We ran r²SCAN+rVV10 on one H2O molecule in OSG (SiCOH) with a Si-CH$_2$-Si to Si-O-Si ratio of 1:3 (Si$_{32}$C$_{16}$O$_{48}$H$_{32}$ cell) (single-cell bottleneck, center-to-nearest-atom distance 1.75 Å in the pristine glass, closest approach 1.89 Å between H and O) (remark: the glass is a bond-switching model) and found that its site-to-site jump distance across the barrier is 3.2 angstrom, its net displacement of the most displaced host atom in the barrier-crossing event is 0.2 angstrom, its barrier height of that single hop above the higher of its two minima, at coarser numerical settings is 0.22 eV and its single-jump E$_a$ from the more stable side (coarser settings) is 0.25 eV.

We ran r²SCAN+rVV10//rev-vdW-DF2 on cyclo[C(CHCH$_3$)CHCHCHCHCH]_ad + O_ad → cyclo[C(CHCH$_2$)CHCHCHCHCH]_ad + OH_ad on the (10$\bar{1}$1) surface of Ru (remark: not checked against measurements) and found that its reaction energy for separately adsorbed reactants and products is -0.06 eV.